First-principles data

According to HSE06+D3(BJ), vanadium on the tantalum site (site 2 of 2) in 4Hb-TaSe2 (6.25% V-doped) (remark: doubtful) has a M_tot per cell of 6.496 μ_B.
At the r²SCAN level, antimony on the tin site in stannite-type Cu2MnSnSe4 (substituted fraction x = 1/4) shows a near-Fermi-level density of states (DOS, window half-width ≈ 0.4 eV) of 0.149 states/eV per atom, a spin polarisation in the vicinity of the Fermi level of 33.25 %, a M_tot per cell of 19.11 μ_B and a highest spin moment of any atom of 4.384 μ_B.
At the r²SCAN level, Ni3 Ti2 (Cmcm, #63) shows a mean atomic volume of 12.6 Å³/atom.
At the LAK level, beryllium on the palladium site in pyrite-type PdN2 (substituted fraction x = 1/8) (remark: doubtful: it includes the strain energy of another functional's geometry) shows a substitution energy E_sub of 0.86 eV.
According to HSE12s, the (0 1 0) facet of Ga1 In4 Te5 (Immm, #71) (9.2 Å slab) has a theoretical energy gap of 0.00 eV.
At the PBEsol level, the (010) surface of Ag5In2Sn2 (P-1) (5.1 Å film) (remark: doubtful) shows a near-Fermi-level density of states (DOS, window half-width ≈ 0.2 eV) of 0.360 states/eV per atom.
At the r2SCAN+rVV10 level, the (010) surface of GaAlBAs3 (Cm) (3.8 Å film) shows an E_surf of 0.73 J m-2.
According to PBEsol, the (0 1 0) facet of N3 W1 Y1 (C2/m, #12) (7.1 Å slab) has a theoretical energy gap of 0.81 eV.